Simulation summary

Formula, Space group, Functional, Crystallographic density Dx [g/cc], Mean nearest-neighbor separation [angstrom], Lattice constant a [angstrom], Length of lattice vector b [angstrom], c lattice constant [angstrom], Mean Ta–neighbor distance (12 nearest neighbors) [angstrom]
TaWPd6, Cmmm, r2SCAN, 13.91, 2.724, 5.474, 7.990, 5.475, 2.771